First-principles data

- CuB0.25In0.75S2 (space group I-42d, No. 122), random substitutional alloy: r2SCAN ΔEf -0.5 eV/atom